DFT results

r2SCAN with spin–orbit coupling run on Ca2NBr (R-3m), electrons finished: absolute Seebeck coefficient S(T = 300 K) at doping level N = 1e+18 cm⁻³ = -540 μV K⁻¹, absolute Seebeck coefficient S(T = 300 K) at doping level N = 1e+19 cm⁻³ = -344 μV K⁻¹, absolute Seebeck coefficient S(T = 300 K) at doping level N = 1e+20 cm⁻³ = -160 μV K⁻¹, absolute Seebeck coefficient S(T = 300 K) at doping level N = 1e+21 cm⁻³ = -44 μV K⁻¹
DFT-r2SCAN run on Y3Sb5O12 (I-43m) finished: wavenumber of the highest-lying longitudinal polar phonon = 702 cm⁻¹
r2SCAN+rVV10 and r2SCAN run on Mg(NO3)2·2H2O (P21/c) finished: Fröhlich α (electrons) = 7.15, Fröhlich coupling constant α for holes = 9.87, averaged LO-phonon energy ELO = 66 meV
r2SCAN+U run on orthorhombic manganese uranium oxide (MnUO4) (Imma, No. 74), temp. 600 K finished: frequency at 50% cumulative lattice thermal conductivity = 72 cm⁻¹, frequency at 90% cumulative lattice thermal conductivity = 414 cm⁻¹
HSE06 with spin–orbit coupling run on tetragonal BeCdSi2As4 (I-4, No. 82) finished: σaa/τ at zero doping and T = 900 K = 0.00026 ×10¹⁸ per Ω m s, c-axis electrical conductivity per relaxation time σ/τ of the undoped material at 900 K = 0.00024 ×10¹⁸ per Ω m s
DFT-r2SCAN run on Hf2Si (I4/mcm) finished: dimensionless electron–phonon coupling (EPC) strength λ = 0.25, partial λ of the lowest three phonon branches relative to λ_tot = 15 %, superconducting transition temperature = 0.00 K, anisotropic superconducting transition temperature = 0.00 K, Sommerfeld constant γ including the electron-phonon factor (1 + λ) = 3.6 mJ/(K² mol of formula units), D(EF) including both spins = 0.41 per eV per atom
DFT-r2SCAN run on rhombohedral magnesium molybdenum oxide (Mg3MoO6) (R-3, No. 148) finished: centre wavenumber of the strongest Raman band = 829 cm⁻¹, percent of the area under the Raman spectrum due to the strongest band = 39, Raman efficiency of the strongest peak = 620 ×10⁻⁹ per cm per sr, Raman scattering efficiency integrated over the whole spectrum = 1600 ×10⁻⁹ per cm per sr, isotropic average of the electronic dielectric tensor = 4.29
HSE06 with spin–orbit coupling run on BaGeB2Se6 (P1), electrons finished: absolute Seebeck coefficient S(T = 600 K) at doping level N = 1e+18 cm⁻³ = -724 μV K⁻¹, absolute Seebeck coefficient S(T = 600 K) at doping level N = 1e+19 cm⁻³ = -526 μV K⁻¹, absolute Seebeck coefficient S(T = 600 K) at doping level N = 1e+20 cm⁻³ = -328 μV K⁻¹, absolute Seebeck coefficient S(T = 600 K) at doping level N = 1e+21 cm⁻³ = -134 μV K⁻¹
DFT-r2SCAN run on perovskite LaZrO2N, temp. 600 K finished: cubic anharmonicity of the forces at classical thermal amplitudes as a percentage of the harmonic term = 19, percentage share of four-phonon interactions in the scattering of heat-conducting phonons = 18, coherences' conductivity κC as a percentage of total lattice thermal conductivity = 36
DFT-r2SCAN run on MnTh2N3 (Immm) finished: DOS at the Fermi level (SOC included) = 0.25 per eV per atom
DFT-HSE06 run on triclinic MgGa2TeSe3 (P1, No. 1) finished: electronic dielectric constant = 6.19, refr. index = 2.49, birefringence = 0.071, reflectance in the transparent region below the gap = 0.182, optical polarizability = 28.4 Å³ per formula unit
DFT-r2SCAN run on hexagonal rubidium palladium fluoride (Rb2PdF6) (P6_3mc, No. 186), temp. 300 K finished: heat-carrier mean free path (median) = 5.6 nm, median heat-carrier speed = 1.6 km/s, thermal-conductivity-weighted median phonon lifetime = 3.4 ps
DFT-HSE06 run on monoclinic bismuth magnesium oxide (Bi4MgO9) (P2/c, No. 13) finished: electronic dielectric constant = 5.24, refr. index = 2.29, birefringence = 0.170, reflectance in the transparent region below the gap = 0.154, optical polarizability = 27.8 Å³ per formula unit
r2SCAN+rVV10 and r2SCAN run on SbAsO4 (P21/m) finished: position of the strongest infrared absorption band = 795 cm⁻¹, integrated intensity of the strongest infrared absorption band = 1478 km/mol, sum of IR intensities = 5121 km/mol, wavenumber of the highest-lying longitudinal polar phonon = 944 cm⁻¹
r2SCAN with spin–orbit coupling run on trigonal AgSb(PO4)2 (P-3, No. 147), free holes finished: absolute Seebeck coefficient S(T = 900 K) at doping level N = 1e+18 cm⁻³ = 816 μV K⁻¹, absolute Seebeck coefficient S(T = 900 K) at doping level N = 1e+19 cm⁻³ = 618 μV K⁻¹, absolute Seebeck coefficient S(T = 900 K) at doping level N = 1e+20 cm⁻³ = 420 μV K⁻¹, absolute Seebeck coefficient S(T = 900 K) at doping level N = 1e+21 cm⁻³ = 228 μV K⁻¹
HSE06 with spin–orbit coupling run on CaLa4Cu6S10 (P-1), electrons finished: absolute Seebeck coefficient S(T = 900 K) at doping level N = 1e+18 cm⁻³ = -732 μV K⁻¹, absolute Seebeck coefficient S(T = 900 K) at doping level N = 1e+19 cm⁻³ = -533 μV K⁻¹, absolute Seebeck coefficient S(T = 900 K) at doping level N = 1e+20 cm⁻³ = -336 μV K⁻¹, absolute Seebeck coefficient S(T = 900 K) at doping level N = 1e+21 cm⁻³ = -150 μV K⁻¹